{"formula": "bare copper(111)", "case": "reaction CF3COOH → O2CCF3* + H*, 10 Pa gas pressure, 0.88 nm² cell", "xc": "transition-state theory on rev-vdW-DF2//r2SCAN+rVV10", "remark": "this method missed its lab check on sticking probabilities", "Arrhenius activation energy of the reaction from the adsorbed state (250 °C) [eV]": 0.36, "log10 of the rate constant of the reaction from the adsorbed state in s⁻¹ (250 °C)": 9.5, "log10 of the reverse rate constant in s⁻¹ (250 °C)": 5.0, "log10 of the reaction probability per collision (250 °C)": -4.3}
{"formula": "Cu2O(100) slab with 5.6 bridge-bonded OH per nm² (native Cu oxide model)", "case": "reaction C6H6N* + H2O → aniline + OH* at a full inhibitor layer of aniline (bound by aniline + OH* → C6H6N* + H2O; 4.2 per nm²), 10 Pa gas pressure, 1.43 nm² cell", "xc": "transition-state theory on HSE06-D3(BJ)//r2SCAN+rVV10", "remark": "r2SCAN+rVV10 missed its lab check on layers' densities and losses; a higher saddle may lie on the way; an unconfirmed saddle; the top comes before the co-reactant splits; with estimated vibrations", "Arrhenius activation energy of the reaction from the adsorbed state (250 °C) [eV]": 1.45, "log10 of the rate constant of the reaction from the adsorbed state in s⁻¹ (250 °C)": 0.6, "log10 of the reaction probability per collision (250 °C)": -13.8}
{"formula": "bare cobalt(0001)", "case": "reaction Hf(NMe2)4 → C8H23HfN4* + H* (by C-H scission; Hf(NMe2)4 = tetrakis(dimethylamido)hafnium) at a full inhibitor layer of ethanol (bound by EtOH → C2H5O* + ½ H2; 5.4 per nm²), 10 Pa gas pressure, 1.47 nm² cell", "xc": "transition-state theory on rev-vdW-DF2//r2SCAN+rVV10", "remark": "not checked against measurements; an unconfirmed saddle; the inhibitors move aside, over an unknown barrier; with estimated vibrations", "Arrhenius activation energy of the reaction from the adsorbed state (250 °C) [eV]": 1.85, "log10 of the rate constant of the reaction from the adsorbed state in s⁻¹ (250 °C)": -8.0, "log10 of the reverse rate constant in s⁻¹ (250 °C)": 10.7, "log10 of the reaction probability per collision (250 °C)": -22.6}
{"formula": "amorphous HfO2 with 6.7 OH per nm²", "case": "reaction OH* + HexSH → C6H13S* + H2O (HexSH = hexanethiol), 1.19 nm² cell, gas at 10 Pa", "xc": "transition-state theory on HSE06-D3(BJ)//r2SCAN+rVV10", "remark": "r2SCAN+rVV10 missed its lab check on sticking probabilities; a higher saddle may lie on the way; an approximate top, which may be no true saddle; one patch of a glass that a learned potential made", "Arrhenius activation energy of the reaction from the adsorbed state (250 °C) [eV]": 0.34, "log10 of the rate constant of the reaction from the adsorbed state in s⁻¹ (250 °C)": 9.2, "log10 of the reverse rate constant in s⁻¹ (250 °C)": 10.8, "log10 of the reaction probability per collision (250 °C)": 0.0}
{"formula": "pristine TiN(100)", "case": "reaction Mo(NtBu)2(NMe2)2 → Mo(NtBu)2(NMe2)* + NMe2* (Mo(NtBu)2(NMe2)2 = bis(tert-butylimido)bis(dimethylamido)molybdenum) at a full inhibitor layer of butanethiol (bound by BuSH → C4H9S* + ½ H2; 5.6 per nm²), 10 Pa gas pressure, 1.78 nm² cell", "xc": "transition-state theory on optB88-vdW//r2SCAN+rVV10", "remark": "not checked against measurements; a surface atom is drawn up, over an unknown barrier; from a constrained structure, not a true saddle; its electronic state is in doubt; the reference layer relaxed to a lower form; with estimated vibrations", "Arrhenius activation energy of the reaction from the adsorbed state (250 °C) [eV]": 6.05, "log10 of the rate constant of the reaction from the adsorbed state in s⁻¹ (250 °C)": -49.7, "log10 of the reaction probability per collision (250 °C)": -62.5}
{"formula": "amorphous MoO3 surface bearing 4.1 OH groups per square nanometer, a model of the native oxide on Mo metal", "case": "reaction O-H* + Hf(NMe2)4 → O-Hf(NMe2)3* + HNMe2 (Hf(NMe2)4 = tetrakis(dimethylamido)hafnium) at a full inhibitor layer of ethanol (bound by EtOH + OH* → C2H5O* + H2O; 3.4 per nm²), less one molecule per cell,, 10 Pa gas pressure, 1.46 nm² cell", "xc": "transition-state theory on HSE06-D3(BJ)//r2SCAN+rVV10", "remark": "not checked against measurements; a structure isn't fully relaxed; from a constrained structure, not a true saddle; its electronic state is in doubt; may be too low, as electrons probably enter the slab's coarsely sampled conduction band; one patch of a glass that a learned potential made; the true top may be higher; with estimated vibrations", "Arrhenius activation energy of the reaction from the adsorbed state (250 °C) [eV]": 0.30, "log10 of the rate constant of the reaction from the adsorbed state in s⁻¹ (250 °C)": 10.2, "log10 of the reverse rate constant in s⁻¹ (250 °C)": 10.4, "log10 of the reaction probability per collision (250 °C)": 0.0}
{"formula": "bare tungsten(110)", "case": "reaction Hf(NMe2)4 → C8H23HfN4* + H* (by C-H scission; Hf(NMe2)4 = tetrakis(dimethylamido)hafnium) at a full inhibitor layer of trimethylamine (bound by NMe3 → C3H8N* + ½ H2; 3.4 per nm²), 10 Pa gas pressure, 1.48 nm² cell", "xc": "transition-state theory on rev-vdW-DF2//r2SCAN+rVV10", "remark": "not checked against measurements; an unconfirmed saddle; the inhibitors move aside, over an unknown barrier; with estimated vibrations", "Arrhenius activation energy of the reaction from the adsorbed state (250 °C) [eV]": 0.88, "log10 of the rate constant of the reaction from the adsorbed state in s⁻¹ (250 °C)": 0.0, "log10 of the reverse rate constant in s⁻¹ (250 °C)": 12.3, "log10 of the reaction probability per collision (250 °C)": -14.4}
{"formula": "a-SiO2 slab with 4.1 surface OH per nm²", "case": "reaction [C4H10O3P]* + Ru(chd)(CO)3 → [C4H10O3P]Ru(chd)(CO)2* + CO (Ru(chd)(CO)3 = tricarbonyl(1,3-cyclohexadiene)ruthenium) at a full inhibitor layer of butylphosphonic acid (bound by BuPO3H2 + OH* → PC4H10O3* + H2O; 3.4 per nm²), 10 Pa gas pressure, 1.45 nm² cell", "xc": "transition-state theory on HSE06-D3(BJ)//r2SCAN+rVV10", "remark": "not checked against measurements; from a constrained structure, not a true saddle; one patch of a glass that a learned potential made; the slab has a lower form; with estimated vibrations", "Arrhenius activation energy of the reaction from the adsorbed state (250 °C) [eV]": 1.78, "log10 of the rate constant of the reaction from the adsorbed state in s⁻¹ (250 °C)": -3.2, "log10 of the reverse rate constant in s⁻¹ (250 °C)": 9.3, "log10 of the reaction probability per collision (250 °C)": -16.1}